Calculations on a C atom (in C3H6O; bonded to O and 2 C, and to C of the surface) of reacted acetone (turned into C4H9O (with CH3 from the slab, on Si)) on α-cristobalite SiO2(101) with 2.4 OSiMe3 and 2.4 OH per nm² (coverage 0.61 per nm²) with r2SCAN ΔSCF on r2SCAN+rVV10 geometries (remark: its lab check passed, but had no case like this; one of several forms of this termination; other products may be lower) yield a core-level C 1s binding energy (from the vacuum level of the adsorbate-free surface, calibrated to one measured line) of 291.21 eV.
Calculations on the Cl-for-O substitution in a metal-insulator-metal structure of orthorhombic Hf0.5Zr0.5O2 with TiN(111) contacts (1.6 Å from the electrode's outer plane at interface 1, at a site bonded to 3 Ti + 1 Zr, 6.3×10¹³ per cm²) with DFT (PBEsol) (remark: one site in one model; the defect moves or rebonds away from this site; the oxide holds a little charge at the Fermi level; only its sign was checked against measurements) yield a shift of the electron barrier (positive if the effective work function rises) of -0.02 eV.
With r2SCAN+rVV10//rev-vdW-DF2, we obtain for the decomposition of MoO2Cl2* to MoOCl2* + O* over silicon-terminated tetragonal MoSi2(112) with preadsorbed chlorine (8.1 atoms/nm²) (1.24 nm² cell) (remark: the same calculation in rev-vdW-DF2 missed its lab check on clean surfaces' barriers; the layer has a lower arrangement that the search missed; the surface itself rearranges; the layer rearranges into a higher form than its reference, and a lower one may exist; may include a further rebuilding of the surface) an energy of the transition state relative to the gas-phase reactant of -1.27 eV and an energy of the transition state less that on the clean surface, both relative to the gas of 1.80 eV.
With DD-PBE0, we obtain for interstitial O in amorphous In2O3 (at a site where it rests at charge 0 as a peroxide ion, with O bonded to In at 2.13 Å, and O bonded to In at 2.11 Å, In at 2.17 Å, Fermi level at the conduction band minimum, against ½O2) (remark: a learned potential made the glass; not checked against measurements, and a related check on crystals missed; a single hole may be bound too weakly; one site in one model; includes a lasting rearrangement of the glass) a formation energy (charge -1) of 0.47 eV.
With one-shot HSE06 on r2SCAN+rVV10 orbitals and geometries, we obtain for a free-standing (001) film of 6 cation layers cut from polar orthorhombic (Pca21) ZrO2 (polar axis c, with 1 × (O replaced by N on the positive face and O replaced by F on the negative face) per 27 Å² cell) (remark: this method missed its lab check; the k-mesh can miss a band edge) an ionisation energy (from the bulk band edge, polarization's positive face) of 8.86 eV and an ionisation energy (from the bulk band edge, polarization's negative face) of 8.36 eV.
Calculations on ruthenium as a solute on the (100) face of Cu in No. 225 (unreconstructed, with the step along [011], on the vicinal (9 -1 1) surface with terraces 11.4 Å wide, one Ru per 7.6 Å of step, with Ru attached to the step as an adatom) with DFT (PBEsol) yield a height above the unrelaxed step edge of -0.12 Å, an offset from the unrelaxed step edge towards the lower terrace of 2.45 Å and a shortest Ru-Cu distance of 2.43 Å.
With ωB97M-V//r2SCAN+rVV10, we obtain for AlEt3 adsorbed on bare Cu2O(111) (coverage 0.81 per nm², reacted: split into AlC4H10 (on Cu and O) and C2H5O (with O from the surface, unbound), 1 Al-C bond opened) (remark: not checked against measurements; counts from the monomer, though the vapour can be largely dimers; the surface is metastable, as it has a lower form; other products may be lower) a reactive adsorption energy from the gas (negative if exothermic) of -4.39 eV.
Calculations on layered hexagonal (held flat) AlN with Zn on 8.33% of the cation sites and Zr on 8.33% of the cation sites (stress-free, one quasi-random Al40Zn4Zr4N48 cell) with DFT (PBEsol) (remark: not checked against measurements) yield an energy relative to the wurtzite phase of 155.0 meV per formula unit.